First-principles data

Calculations on the band of the bend of OH bonded to Si (mixed with the bend of CH bonded to two C and Hf; Si-O stretch of OH bonded to Si; the lower in wavenumber of 2 such; one mode per cell) at the reacting site before the step O-Hf(C5H5)2Cl* + H2O → O-Hf(C5H5)2(OH)* + HCl (earlier: HfCp2Cl2 binds at O-H and loses Cl as HCl) on Q³ α-cristobalite SiO2(101) surface (4.9 SiOH nm⁻²) (cell covering 1.6 square nanometres) with rev-vdW-DF2 (remark: not checked against measurements) yield an infrared intensity I_⊥ (per cell, field perpendicular to the surface plane) of 22 km/mol.
Calculations on the band of the wag of NH2 bonded to two Si (one mode per cell) at the reacting site after the step N-H* + MoF6 → N-MoF5* + HF on β-Si3N4(0001) with NH2 and NH coverages of 6.0 and 6.0 nm⁻² (cell covering 1.5 square nanometres) with r²SCAN+rVV10 (remark: not checked against measurements; other bonds also changed, which the equation doesn't show; the product may have lower forms) yield an infrared intensity I_⊥ (per cell, field perpendicular to the surface plane) of 17 km/mol.